Calculated properties

Within PBEsol on HSE06 geometries, Cu on Zn's site in wurtzite ZnO (P63mc) (charge +1, spin 1, about C1 symmetry, nucleus: Cu with 4 O at 1.88 to 1.91 Å, part of the defect and with the most spin) (remark: not checked against measurements; the sign means little, as η is near 1) is found to have a nuclear quadrupole coupling constant e²qQ/h of ⁶³Cu of -50.8 MHz.
Within r2SCAN on HSE06 geometries, Cuᵢ–C_O in quartz (SiO₂) (P3₂21) (charge 0, spin 1/2, about C1 symmetry, nucleus: Cu with 1 C at 1.82 Å and 1 O at 1.94 Å, part of the defect, 1.82 Å from the atom with the most spin) (remark: not checked against measurements) is found to have a nuclear quadrupole coupling constant e²qQ/h of ⁶³Cu of 54.1 MHz.
Within HSE, Cu_Ga in alpha-GaN (charge 0, spin 1, about Cs symmetry, nucleus: Cu with 4 N at 1.96 to 1.99 Å, part of the defect and with the most spin) (remark: not checked against measurements) is found to have a nuclear quadrupole coupling constant e²qQ/h of ⁶³Cu of -65.7 MHz and a quadrupolar asymmetry parameter ηQ of 0.19.